{"compound": "aqueous half-reaction [Ge(OH)4] + 2 H⁺ + 2 e⁻ ⇌ [Ge(OH)2(H2O)] + H2O", "method": "LC-ωPBE-D3(BJ)/SMD//B3LYP-D4 with no outer waters", "remark": "the same calculation in ωB97M-V/SMD missed its lab check; the method's mean absolute error on like measurements is 0.44 V", "standard reduction potential vs SHE [V]": -0.41}
{"compound": "clean (0001) surface of ruthenium", "system": "reaction HfI4 → HfI3* + I* at a full inhibitor layer of acetic acid (bound by AcOH → C2H3O2* + ½ H2; 7.6 per nm²), 1.57 nm² supercell", "method": "rev-vdW-DF2//r²SCAN+rVV10", "remark": "not checked against measurements; from a constrained structure, not a true saddle; the inhibitors move aside, over an unknown barrier; the top may be a constrained point on the way into the layer", "transition-state energy (relative to the separated reactants) [eV]": 0.92, "shift of the transition-state energy by the inhibitor (inhibited less uninhibited surface, each at its best site) [eV]": 5.85}
{"compound": "Al-terminated γ-TiAl(110) with one Ti atom replaced by O at a depth of 4.2 Å", "system": "indexed on the four-atom unit cell, O moves off-site on relaxation", "method": "rev-vdW-DF2", "height of O above the clean surface's top atoms [Å]": -2.80, "displacement of O from the lattice site [Å]": 1.87, "distance from O to the nearest Ti [Å]": 2.03, "distance from O to the nearest Al [Å]": 2.05, "Bader charge of O [e]": -1.57, "largest displacement of a host atom [Å]": 0.11}
{"compound": "YAl₃N₄", "space_group": "Cm", "system": "Y-site Zn, ordered alloy", "method": "r²SCAN", "unpaired electrons (charge +1)": 0.0, "unpaired electrons (charge 0)": 1, "unpaired electrons (charge -1)": 0.0, "local moment on the Zn atom (charge 0, in its PAW sphere) [μB]": 0.03}
{"compound": "In₂O₃ in the amorphous state", "system": "O atom (bonded to 3 In; 3.86 Å from the defect) at an O vacancy holding one H (charge -1; as H on metal; the missing O was bonded to 3 In; nearest metals In at 1.4 Å, In at 1.9 Å, In at 2.3 Å, In at 3.1 Å and In at 3.8 Å)", "method": "HSE06 on r²SCAN geometries", "remark": "such values missed their lab check; a learned potential made the glass; metals trap two of the electrons, and in HSE06 such forms are almost never as stable as charge +1", "quadrupole coupling C_Q of ¹⁷O [MHz]": 4.30}
{"compound": "amorphous Si3N4 with 4.3 NH2 and 4.3 NH per nm²", "system": "RuO4 adsorbed, 1.16 nm² cell", "method": "transition-state theory on r²SCAN+rVV10", "remark": "not checked against measurements; an electron probably moves on adsorption; its electronic state is in doubt; one patch of a glass that a learned potential made; the slab has a lower form", "Arrhenius activation energy of molecular desorption (250 °C) [eV]": 0.91, "log10 of the prefactor of molecular desorption in s⁻¹ (250 °C)": 17.8, "log10 of the rate constant of molecular desorption in s⁻¹ (150 °C)": 6.9, "log10 of the rate constant of molecular desorption in s⁻¹ (250 °C)": 9.0, "log10 of the rate constant of molecular desorption in s⁻¹ (350 °C)": 10.4, "log10 of the rate constant of molecular desorption in s⁻¹ (450 °C)": 11.4}
{"compound": "P–Xe pair (neutral atoms, isolated)", "system": "lowest electronic state obtained, classical binary collision, repulsive part of the potential only, phosphorus on xenon at rest, incident energy in the lab frame", "method": "scalar-relativistic r²SCAN", "remark": "not checked against measurements", "nuclear stopping cross section (at 124 eV) [eV Å²]": 180, "nuclear stopping cross section (at 371 eV) [eV Å²]": 310, "nuclear stopping cross section (at 1236 eV) [eV Å²]": 510, "nuclear stopping cross section (at 3708 eV) [eV Å²]": 723}
{"compound": "the gas-phase dissociative electron attachment e⁻ + AgCl(CNMe) → Ag(CNMe)⁻ (as loosely held pieces) + Cl", "system": "CNMe: methyl isocyanide", "method": "B2GP-PLYP-D3(BJ)//ωB97X-D3(BJ)", "remark": "not checked against measurements", "thermochemical threshold energy at 0 K [eV]": 3.21}
{"compound": "transition state in the aqueous cleavage of the Si-O bond of Si(OSiH3)2(CH3)-OSiH3 (a cluster model of a low-k organosilicate) by H3PO4 with H3O⁺", "system": "3 further explicit waters, etchant at 1 mol/L, its parts already together, direct path with no adduct; at this point: Si-O forms, Si-O breaks and 2 H transfers", "method": "B3LYP-D4/C-PCM", "Si-O distance (bond to the leaving group) [Å]": 1.814, "magnitude of the imaginary frequency [cm-1]": 365, "Si-O distance (forming bond) [Å]": 2.027, "angle between the forming bond and the bond to the leaving group [degrees]": 175}
{"compound": "bare, unpassivated (1̄11) surface of the monoclinic polymorph of HfO₂", "system": "C atom (in C5HF6O2; bonded to H and 2 C) of reacted hexafluoroacetylacetone (enol) (split into C5HF6O2 (on Hf) and H (on O)), θ = 0.76 nm⁻²", "method": "r²SCAN ΔSCF on r²SCAN+rVV10 geometries", "remark": "its lab check passed, but had no case like this; other products may be lower", "core-level C 1s binding energy (from the vacuum level of the adsorbate-free surface, calibrated to one measured line) [eV]": 290.34}
{"compound": "aqueous etch step in which HF and H₃O⁺ together break the Si-O bond of the Hf-silicate cluster Si(OH)₃-OHf(OH)₃", "system": "extra explicit H2O: 3, etchant: 1 mol/L, preassociated, mechanism: associative, path: alternative to lowest found", "method": "ωB97M-V/SMD//B3LYP-D4", "remark": "this method missed its lab check; the metal has fewer neighbors than in many solids, so may react far more easily than its film; the metal may hold too few waters; forms with a further bridge, which can be much lower, were left out", "Gibbs energy barrier at 25 °C (largest rise from the reactants or any minimum reached first) [kJ/mol]": 67.5}
{"compound": "gas-phase DEA reaction IrOF₄ + e⁻ → IrOF₃ + F⁻", "method": "B2GP-PLYP-D3(BJ)//ωB97X-D3(BJ)", "remark": "not checked against measurements", "thermochemical threshold energy at 0 K [eV]": -0.93}
{"compound": "(775)-oriented iridium surface", "space_group": "Fm3̄m", "system": "unreconstructed (111) vicinal", "method": "RPBE on rescaled PBEsol geometries", "remark": "not checked against measurements", "surface energy [J/m²]": 2.24}
{"compound": "gallium mononitride", "space_group": "P6₃mc", "system": "In replacing Ga at a screw-type threading dislocation with a c-type Burgers vector, [0001] Burgers vector, [0001] line, energetically preferred core among those found, defect–defect distance along the line 10.4 Å", "method": "r²SCAN", "distance from In to its nearest atom (in the bulk, charge 0) [Å]": 2.11, "Löwdin charge of In (in the bulk, charge 0) [e]": 0.99, "relaxation volume (in the bulk, charge 0) [Å³]": 7.5}
{"compound": "amorphous mixed oxide of indium, gallium and zinc in the atomic proportions 1:1:2", "system": "H atom (neighbours Zn at 1.69 Å (which has 3 O), Zn at 1.75 Å (4 O); nearest O at 2.57 and 2.82 Å) at an O vacancy holding one H (charge 0; as H on metal; the missing O was bonded to 1 In and 2 Zn; nearest metals In at 1.6 Å, Zn at 2.2 Å, Zn at 2.4 Å, Zn at 3.1 Å and Ga at 3.4 Å)", "method": "r²SCAN", "remark": "not checked against measurements; a learned potential made the glass; it may ionize in a larger cell; this form is never the stable one in HSE06", "isotropic ¹H hyperfine coupling [MHz]": 14.3, "principal ¹H hyperfine value (smallest in size) [MHz]": 13.5, "principal ¹H hyperfine value (middle in size) [MHz]": 14.0, "principal ¹H hyperfine value (largest in size) [MHz]": 15.4}
{"compound": "a-SiCN:H (39 at.% H, Si₃₆N₂₂C₂₈H₅₄)", "system": "reaction Si-C + H2O → Si-OH + H-C of one molecule with one Si-C bond, lowest value found among bonds of this type", "method": "r²SCAN+rVV10", "remark": "barely checked against measurements; the glass is a bond-switching model; probably about 0.2 eV too low, to judge by coupled cluster on molecules", "transition-state energy (relative to the free gas and the empty glass) [eV]": 0.51}
{"compound": "amorphous In-Ga-O with In:Ga = 3:1", "system": "H atom (of a hydroxyl; nearest O at 0.978 and 2.04 Å; its O has In at 2.17 Å (which has 5 O), In at 2.32 Å (6 O), In at 2.37 Å (6 O)) at interstitial H (charge -1; as a hydroxyl; nearest metals In at 2.6 Å, In at 2.7 Å, In at 2.8 Å, In at 2.9 Å and In at 3.1 Å)", "method": "r²SCAN", "remark": "such values missed their lab check, which had only other elements; a learned potential made the glass; it may ionize in a larger cell; metals trap two of the electrons, and in HSE06 such forms are almost never as stable as charge +1", "quadrupole coupling C_Q of ²H [MHz]": 0.261, "field-gradient asymmetry η": 0.06}
{"compound": "InGaZnO4 (R3m) with Si on 4% of the In sites (4.9×10²⁰ cm⁻³)", "system": "crystal with Ga and Zn in separate layers, periodic array of neutral dopants, at the undoped r2SCAN lattice, no spin-orbit coupling", "method": "r²SCAN", "remark": "the same calculation in HSE06 missed its lab check", "calculated change in the band gap (undoped host with as many electrons in jellium) [eV]": -0.001, "rise of the absorption edge (undoped host with as many electrons in jellium) [eV]": 0.795, "optical effective mass (undoped host with as many electrons in jellium) [m_e]": 0.354, "unscreened plasma energy (undoped host with as many electrons in jellium) [eV]": 1.38}
{"compound": "Si₂₇C₁₈O₄₅H₅₄ model of organosilicate glass (SiCOH) with a methyl-to-silicon ratio of 2:3", "system": "reaction Si-CH3 + H2 → Si-H + CH4 of one molecule with one Si-CH3 bond, initial state with the molecule next to the bond, one site chosen for a low-lying TS, bond length 1.83 Å, attacked Si neighbors: 3 O + 1 C, leaving C neighbors: 3 H + 1 Si, angles to the bond: 110°, 111°, 113°", "method": "r²SCAN+rVV10", "remark": "the glass is a bond-switching model", "distance from the attacked Si to the leaving C [Å]": 1.83, "distance from the attacked Si to the molecule's attacking H [Å]": 3.64, "distance from the molecule's attacking H to the transferred H [Å]": 0.74, "distance from the leaving C to the transferred H [Å]": 4.34}
{"compound": "dimethylaluminum chloride (DMAC) adsorbed on H-terminated Si(110) with one H per outermost Si atom", "system": "intact molecule, surface coverage 0.80 nm^-2", "method": "r²SCAN+rVV10", "deformation energy of the surface [eV]": 0.03, "deformation energy of the adsorbate [eV]": 0.10, "interaction energy of the deformed adsorbate and surface [eV]": -0.63, "nonlocal dispersion term of the adsorption energy [eV]": -0.26}
{"compound": "InGaZnO₄ in the amorphous state", "system": "In atom (bonded to 5 O and 1 H; to 5 O without the defect; 1.96 Å from the defect) at interstitial H (charge -1; as H on metal; nearest metals In at 1.8 Å, In at 2.0 Å, Ga at 2.7 Å, Zn at 2.7 Å and Zn at 3.0 Å)", "method": "r²SCAN", "remark": "such values missed their lab check, which had only other elements; a learned potential made the glass; usually not the lowest form at this charge; includes a lasting rearrangement of the glass", "quadrupole coupling C_Q of ¹¹⁵In [MHz]": 147, "field-gradient asymmetry η": 0.64}
{"compound": "the reaction Ni(CH2CHCH2)2(g) + H2(g) → Ni(s) + 2 CH3CHCH2(g)", "method": "r²SCAN+rVV10//rev-vdW-DF2", "remark": "this method missed its lab check, putting depositions too far uphill", "electronic reaction energy [eV]": -1.73, "reaction free energy with each gas at 1 bar (200 °C) [eV]": -1.80, "reaction free energy with each gas at 1 bar (300 °C) [eV]": -1.85, "reaction free energy with each gas at 1 bar (400 °C) [eV]": -1.90}
{"compound": "isolated slab of 6 cation layers cleaved from bulk α-Ga₂O₃ (corundum, R3̄c) along the (0001) plane", "system": "indices in the a, b, c = 5.0, 5.0, 13.4 Å setting, adsorbate-free", "method": "r²SCAN+rVV10", "remark": "not checked against measurements", "mean bond length in cation layer 1 (counted from the surface, mean of both faces) [Å]": 1.891, "mean bond length in cation layer 2 (counted from the surface, mean of both faces) [Å]": 1.988, "mean bond length in cation layer 3 (counted from the surface, mean of both faces) [Å]": 1.987}
{"compound": "clean (111) surface of copper", "system": "reaction HfCl4 → HfCl3* + Cl* at a full inhibitor layer of benzotriazole (bound by benzotriazole → C6H4N3* + ½ H2; 4.7 per nm²), 1.48 nm² supercell", "method": "optB88-vdW//r²SCAN+rVV10", "remark": "not checked against measurements", "reaction energy (from the separated reactants to the adsorbed products) [eV]": 2.19}